Simulation summary

HF-modified H:Si(100)-(2×1) (2.5 added HF/nm², originally one H per dimer atom), recoil ejection of SiF3 from the surface, kick along the outward normal to the group SiF3 as a whole, which has 1 Si-Si bond to the surface and whose Si lies 0.93 Å below the highest atom, 1.18 nm² cell at 0 K, one trajectory after a recoil of 4.07 eV | r2SCAN molecular dynamics | largest slab-atom displacement at the moment the ejected SiF3 comes clear: 0.57 Å